Calculated properties

* Sn2FeCuO6 (R3, #146): HSE06 maximum site-projected spin moment 4.054 Bohr magnetons
* CoLa5Sb3 (P6_3/mcm, #193): PBE maximum site-projected spin moment 0.000 Bohr magnetons
* V6Ti2C5 (R-3m, #166): PBE maximum site-projected spin moment 0.000 Bohr magnetons
* CrTi3ZrN5 (I4mm), -2.4% biaxial strain in the (001) plane, other dimensions held: HSE06 maximum site-projected spin moment 2.134 Bohr magnetons